DFT results

Q: What does r2SCAN + SOC give for Y2Co3Ge (space group P63/mmc)?
A: The spin magnetisation is 0.42 T.